DFT results

PdAg₃ intermetallic (P6₃/mmc, #194), neutral Pd vacancy, supercell of 24 atoms; DFT (PBEsol); D(E) averaged from about 0.4 eV below to about 0.4 eV above EF 0.286 states/eV per atom
shcherbinaite (V₂O₅), (100) surface plane, slab thickness = 7.1 Å; HSEsol; EA 5.36 eV [experiment: V2O5 (Pmmn): electron affinity 6.46 eV]
Ba₂AgB₂O₆ (C2/m, #12), B-site C, substituted fraction x = 1/6; hybrid DFT (HSE06); substitution energy 0.96 eV
Ba2CoB2O6 (C2/m), (100) surface, 12.5 Å film; hybrid DFT (HSE06) (remark: not the ground state); mean nearest-neighbour (NN) spacing 1.687 angstrom; height difference between the highest and lowest nuclei in the film 12.22 angstrom; shortest interatomic distance d_min 1.345 angstrom
SrZnOTe (P6₃mc, #186), (112̄0) surface plane, slab thickness = 8.3 Å; r²SCAN+D4; ionization energy 4.97 eV
TcSi (P213), Al substituting for Si, 1 in 16; r²SCAN+SOC; D(E) averaged from about 0.4 eV below to about 0.4 eV above EF 0.665 states/eV per atom
Ti₂Ag intermetallic (I4/mmm, #139), (101) surface plane, slab thickness = 8.4 Å; HISS; D(E) averaged from about 0.2 eV below to about 0.2 eV above EF 0.589 states/eV per atom
Zr7CN6 (C2/m), neutral Zr vacancy (site 1 of 4), 42-atom cell, from the pure elements; DFT (PBEsol); ΔEf 3.85 eV